HfN₂W (space group P-6m2, hexagonal)
functional: r2SCAN
average volume per atom: 12.6 Å^3/atom

MgCdSe2 (space group P-4m2)
functional: PET-OMat-S (machine-learned potential)
average volume per atom: 28.4 Å^3/atom

Ni₅V (space group P-62m, hexagonal)
functional: HSE06
average volume per atom: 10.7 Å^3/atom

CuAg (space group Fd-3m)
functional: LDA
average volume per atom: 13.7 Å^3/atom

Ag₂Ge₄PdPtSr₂ (space group C222, orthorhombic)
functional: vdW-DF3-opt1
average volume per atom: 20.3 Å^3/atom

MgCd4S5 (space group I-4)
functional: PBEsol
average volume per atom: 24.2 Å^3/atom

Ba2WMoO8 (space group I-4)
functional: PBEsol
average volume per atom: 16.4 Å^3/atom

FH₂MgRb (space group P4/mmm, tetragonal), ε_[110] = +0.75%, uniaxial
functional: r2SCAN
average volume per atom: 13.7 Å^3/atom